First-principles data

We ran DFT (PBE) on Ba2InBi [Amm2] (+2.4% shear strain between [100] and [001]) and found that its average nearest-neighbor distance ⟨dNN⟩ is 3.425 angstrom, its minimum first-shell coordination distance d_min of Bi is 3.167 angstrom and its longest Bi–neighbour distance in the first coordination sphere is 3.184 angstrom.
We ran DFT (r2SCAN) on tetragonal GaTlTe2 [I4/mcm] (lattice parameters set to TlInTe2 values) and found that its average nearest-neighbor distance ⟨dNN⟩ is 2.928 angstrom and its mean Ga-site bond distance (CN = 4) is 2.690 angstrom.